| Formula | Space group | Case | Functional | Remark | Result |
|---|---|---|---|---|---|
| Ga6NP3Sb2 | P3m1 | on the lattice of In6NP3Sb2 | PBEsol | - | average DOS within approximately ±0.4 eV of the Fermi level 0.145 states/eV per atom |
| VTiNb2O8 | Cm | - | PBEsol | doubtful: the average over energy may be far from the value at the Fermi level itself, and can even change the other way | average DOS within approximately ±0.4 eV of the Fermi level 0.402 states/eV per atom; spin polarization P close to the Fermi level 61.19 % |